| Formula | Space group | Case | Method | Remark | Result |
|---|---|---|---|---|---|
| ordered Sr0.5Ca0.5Bi3 | P4/mmm | lanthanum substitutional on strontium, 1 out of 4 | r2SCAN | - | lattice constant a 4.976 Å; lattice constant c 10.14 Å; mean distance from the doped site to its 12 nearest neighbours 3.543 Å; change in volume per atom -0.297 % |
| Cu4ZnCdPb2Te8 | Amm2 | - | HSE06 | doubtful: it includes the strain energy of another functional's geometry | energy of mixing from Cu2CdPbTe4 and Cu2ZnPbTe4 in the I-42m structure 4.034 meV/atom |
| Sc5Co | C2/m | - | r2SCAN | - | volume 21.5 Å³ per atom |
| (110) Pd3Se surface | Cmcm | 13.6 Å thick | r2SCAN+SOC | - | work function 4.85 eV |
| Co2Pd6Ni | Fmmm | - | r2SCAN | - | density of states within about 0.2 eV of the Fermi level 0.775 states/eV per atom; spin polarisation near the Fermi level -62.25 %; largest spin moment on one atom 2.266 μB |
| Nb2Ru3Al | P4/mmm | - | r2SCAN | - | lattice constant a 3.110 Å; lattice constant c 9.280 Å; density 9.543 g/cm³; mean distance to the nearest neighbour 2.676 Å; shortest distance between two atoms 2.653 Å |
| MgRhSb | F-43m | - | optB88-vdW | - | density of states within about 0.4 eV of the Fermi level 0.627 states/eV per atom |
| (001) Au2Cu3Al2 surface | C2/m | 6.3 Å thick | PBEsol | - | calculated band gap 0.00 eV |
| (100) Sr2Pd surface | I4/mcm | 11.1 Å thick | r2SCAN+D3(BJ)-ATM | - | density of states within about 0.2 eV of the Fermi level 0.508 states/eV per atom |
| (010) RhNbO4 surface | P2/c | 5.7 Å thick | r2SCAN+D3(BJ) | - | electron affinity 5.79 eV |
| Pt5PdSe12 | C2/m | arsenic substitutional on selenium (site 4 of 4), 1 out of 24 | LDA | doubtful: it includes the strain energy of another functional's geometry | substitution energy 0.19 eV |
| TiIrPt2 | P4/mmm | neutral iridium vacancy, 32 atoms per supercell | HSE06 | - | density of states within about 0.4 eV of the Fermi level 0.366 states/eV per atom |
| Sr2AsI | - | (11-20) thin film, thickness ≈ 9 Å, indices referred to the ordered cell | BEEF-vdW | - | electron affinity 2.84 eV |
| AgGaTe2 | I-42d | Re substituting for Ga, 1 in 8 | HSE06 | doubtful: it includes the strain energy of another functional's geometry | substitution energy 3.48 eV |
| Zr2GaC | R3m | lithium substitutional on gallium, 1 out of 7 | PBEsol | - | density of states within about 0.4 eV of the Fermi level 0.516 states/eV per atom |
| MgAg2SnTe2Se2 | Fmm2 | - | HSE06 | - | density 5.253 g/cm³; mean distance to the nearest neighbour 2.650 Å; lattice constant a 8.627 Å; lattice constant b 8.888 Å; lattice constant c 12.73 Å; mean distance from Te to its 4 nearest neighbours 2.785 Å |
| (100) NiCu2Si surface | I-4m2 | 7.2 Å thick | r2SCAN | - | work function 4.78 eV |
| (11-20) V2AlN surface | R-3m | 7.1 Å thick | r2SCAN | - | density of states within about 0.2 eV of the Fermi level 0.804 states/eV per atom |
| (100) Y2GaSi2 surface | Immm | 4.0 Å thick | r2SCAN+D3(BJ) | - | density of states within about 0.2 eV of the Fermi level 0.530 states/eV per atom |
| Rb2LiCrBr6 | P-3m1 | barium substitutional on rubidium, 1 out of 6 | r2SCAN+rVV10 | - | calculated widest gap near the Fermi level 1.869 eV; calculated gap between filled and empty levels 0.000 eV |
| (110) Ti4Co5Cu surface | P4/mmm | 8.4 Å thick | PBEsol | - | calculated band gap 0.00 eV |
| ordered FeAsTe0.5Se0.5 | P-1 | - | PBEsol | doubtful | hole mass (harmonic mean over directions) 1.158 m_e |
| Hf2In5 | - | (100) thin film, ≈10-Å-thick layer | HSE06 | - | density of states within about 0.2 eV of the Fermi level 0.556 states/eV per atom |
| (110) TaPt8 surface | I4/mmm | 17.7 Å thick | HSE06 | - | work function 5.35 eV |
| CaPt2ZnSi | P4/nmm | neutral zinc self-interstitial, 30 atoms per supercell | PBEsol | - | density of states within about 0.4 eV of the Fermi level 0.427 states/eV per atom |
| (010) Ag5Cu surface | Amm2 | 7.0 Å thick | HSE06 | doubtful: it includes the strain energy of another functional's geometry | surface energy 0.93 J/m² |
| Ag19AuSn8 | P1 | - | vdW-DF-cx | - | density of states within about 0.4 eV of the Fermi level 0.315 states/eV per atom |
| Cu3NbSeTe3 | R3m | antimony substitutional on selenium, 1 out of 4 | PBEsol | - | substitution energy 1.84 eV |
| (100) Ba4As2O surface | I4mm | 5.1 Å thick | MACE-MPA-0 (machine-learned potential) | - | surface energy 0.27 J/m² |
| ordered Mg0.625Zn0.375Se | Cmm2 | bismuth substitutional on zinc (site 2 of 2), 1 out of 6 | HSE06 | - | calculated widest gap near the Fermi level 0.921 eV; calculated gap between filled and empty levels 0.877 eV; net spin moment of the cell 1 μB; largest spin moment on one atom 0.328 μB |
| YRu4P2 | P42/mnm | (001) surface, 9.4 Å film | vdW-DF2 | doubtful: it includes the strain energy of another functional's geometry | surface energy 1.68 J/m² |
| Ba3ZrRu2O9 | P63/mmc | - | BEEF-vdW | doubtful: it includes the strain energy of another functional's geometry | energy of formation -2.39 eV per atom |